DFT results

We ran PBE on Pb₂F₂ClBr (space group P4mm) (uniaxially strained by +1.5% along [100]) and found that its average electron effective mass is 0.45 m_e.